Simulation summary

Crystal, Symmetry, Case, Theory, Remark, Result
bare GaAs (110) substrate, -, "C atom (bonded to H, O and 2 C) of intact adsorbed AlMe2(OiPr), coverage 0.74 per nm²", r2SCAN ΔSCF on r2SCAN+rVV10 geometries, not checked against measurements, "C 1s XPS chemical shift vs. C bonded to H, O and 2 C in gaseous dimethylaluminium isopropoxide -0.64 eV; initial-state part of the C 1s shift (relative to C bonded to H, O and 2 C in gaseous AlMe2(OiPr)) 1.01 eV; C 1s final-state (relaxation) shift relative to C bonded to H, O and 2 C in gas-phase DMAI -1.65 eV"
"O vacancy with 2 neighboring O replaced by 2 N, near the a-HfO₂/a-In₂O₃ interface", -, 2.0 Å into the amorphous HfO2 from interface 1, TASK, one site in one model; a metastable level in HSE06; a nearby site is lower; a lower state of another sort isn't counted; includes a wider rearrangement of the stack; an unsure charge correction; the same calculation in HSE06 missed its lab check, thermodynamic transition level ε(+5/+4) relative to the valence band maximum of amorphous In₂O₃ 0.98 eV
Si₃Ge (P-4m2) with a substitutional Te concentration of 3.8×10²⁰/cm³ (3.12% of Ge lattice sites), -, "ordered alloy, periodic array of neutral dopants, at the undoped r2SCAN lattice, no spin-orbit coupling", TASK on r2SCAN geometries, not checked against measurements, "separation above the conduction band edge of the valley at 0.33 of the way from Γ to Z, undoped host 0.254 eV; Δ(E_valley − E_CBM) on doping for the conduction valley at fraction 0.33 from Γ toward Z 0.166 eV"
Sn on Ga's site with added F near the interface of amorphous HfO2 on amorphous InGaZnO4, -, 6.2 Å into the amorphous InGaZnO4 from interface 1, HSE06, one site in one model; shallow levels aren't counted, only stable charge state within the gap of amorphous InGaZnO₄ 0.00 e
anatase TiO₂, No. 141, "substitutional Mn impurity at the Ti site, net spin 4 μB at charge -1 and 5 μB at charge -2", HISS, such values missed their lab check, "reorganization energy in charge state -1, from the optimized geometry of charge state -2 1.42 eV; S (q = -1, from the q = -2 geometry) 25; effective vibrational quantum ħΩ at charge -1 along the generalized coordinate Q between charge states -1 and -2 53 meV; reorganization energy in charge state -2, from the optimized geometry of charge state -1 1.49 eV; S (q = -2, from the q = -1 geometry) 34; effective vibrational quantum ħΩ at charge -2 along the generalized coordinate Q between charge states -1 and -2 39 meV"
Ti3SiC2, P63/mmc, "Ir migration by the vacancy mechanism, on Si's site, paired with a vacancy of Si", r2SCAN, this method missed its lab check, activation energy for diffusion with a frozen-in vacancy concentration 0.63 eV
α-Al₂O₃, No. 167, "pair made of a H interstitial defect and a substitutional La impurity at the Al site, in its lowest form at each charge", DD-r2SCAN, not checked against measurements, "lowest principal value of the force dipole tensor at defect charge q = -1, Fermi level at the top of the valence band (positive when it dilates the crystal) 14.9 eV; intermediate principal value of the force dipole tensor (elastic dipole, positive for dilation of the crystal) in the -1 charge state, E_F at the valence band top 47.6 eV; largest elastic dipole eigenvalue at charge -1, Fermi energy at the valence-band maximum (positive if the lattice expands) 61.9 eV"
gas-phase insertion NbH3Cp2 + SiF2 → NbH2(SiHF2)Cp2, -, -, r2SCAN-D4//ωB97X-D3(BJ), the same calculation in ωB97M-V missed its lab check on transition metals' reaction enthalpies, heat of reaction ΔH at 298 K -219.8 kJ/mol